Calculated properties

- Ta<sub>3</sub>Ti<sub>2</sub>WN<sub>6</sub> [P3, trigonal], +2.4% biaxial strain in the (0001) plane, other dimensions held: DFT-PBE calculated electronic band gap 0.00 eV
- CuInC<sub>2</sub>O<sub>6</sub> [R-3, rhombohedral], +2.25% biaxial strain in the (0001) plane, other dimensions held: DFT-PBE calculated electronic band gap 0.22 eV
- NbSe2, sheet, +0.75% biaxial strain in its plane: WC calculated electronic band gap 0.00 eV
- TlInV<sub>2</sub>O<sub>6</sub> [R-3, rhombohedral], R-3 order with 0% unlike pairs: DFT-PBE calculated electronic band gap 0.95 eV
- SnO2 [P6222]: PBE0@PBE calculated electronic band gap 4.42 eV; vs measured: SnO2 (P42/mnm): band gap 3.7 eV (n-type)
- ScYAlN<sub>3</sub> [P3m1, trigonal]: DFT (r2SCAN) calculated electronic band gap 0.73 eV
- cuprite copper(I) oxide, +3% uniaxial strain along [111]: GW (G₀W₀@LDA) calculated electronic band gap 1.32 eV; vs measured: unstrained Cu2O (Pn-3m): band gap 2.0 eV (0 K)
- LaAgO2 [R-3m]: HSE06@PBE calculated electronic band gap 4.26 eV
- MoTeSe [R3m, rhombohedral]: hybrid DFT (HSE06) calculated electronic band gap 0.98 eV
- YSc<sub>2</sub>AlN<sub>4</sub> [P1, triclinic], P1 order with 58% unlike pairs: SCAN calculated electronic band gap 0.81 eV
- zinc-blende AlAs [F-43m]: GW (G₀W₀@PBE) calculated electronic band gap 2.12 eV; vs measured: band gap 2.16 eV (approximate)
- ScCu<sub>2</sub>InO<sub>4</sub> [P-3m1, trigonal], +1% biaxial strain in the (0001) plane: GW (G₀W₀@PBE) calculated electronic band gap 1.80 eV
- Pb2SrHfO6 [Fm-3m], on the lattice of Pb2SrIrO6: DFT-PBEsol calculated electronic band gap 0.00 eV
- alpha-MnTe [P63/mmc]: SCAN calculated electronic band gap 0.60 eV; vs measured: band gap 1.3 eV (NiAs type, bulk crystal)
- Cd<sub>3</sub>ZnSe<sub>4</sub> [Pm, monoclinic], +0.8% uniaxial strain along [100]: DFT (r2SCAN) calculated electronic band gap 1.12 eV
- Cu<sub>2</sub>InGaO<sub>4</sub> [P-3m1, trigonal], +2.4% biaxial strain in the (0001) plane, other dimensions held: DFT-PBEsol calculated electronic band gap 0.31 eV
- NiMn [R-3m, rhombohedral]: DFT (LDA) (remark: doubtful) calculated electronic band gap 0.00 eV; vs measured: NiMn (L1_0, P4/mmm): band gap 0 eV (a metal, no gap)
- RbKNb<sub>2</sub>O<sub>6</sub> [P4/mmm, tetragonal], +1.6% uniaxial strain along [001], other dimensions held: B3LYP calculated electronic band gap 3.09 eV
- Ga<sub>5</sub>Al<sub>3</sub>N<sub>8</sub> [Cm, monoclinic], Cm order with 58% unlike pairs: HSE06@PBE calculated electronic band gap 4.06 eV
- In2PAs [P-4m2], +2.25% uniaxial strain along [001], other dimensions held: DFT (LDA) calculated electronic band gap 0.00 eV
- HfTiS<sub>4</sub> [P-4m2, tetragonal]: HSEsol calculated electronic band gap 0.99 eV
- Ba<sub>4</sub>MgZnAs<sub>4</sub> [I222, orthorhombic], -0.75% biaxial strain in the (001) plane: HSE06@PBE (remark: doubtful: the step to a band edge, which was taken from another method's bands, may not hold here) calculated electronic band gap 1.35 eV
- Si<sub>2</sub>Sb<sub>2</sub>O [I4/mmm, tetragonal]: DFT (r2SCAN) calculated electronic band gap 0.00 eV
- NaKNiF<sub>4</sub> [I4mm, tetragonal], -2.4% biaxial strain in the (001) plane: LDA+U calculated electronic band gap 2.76 eV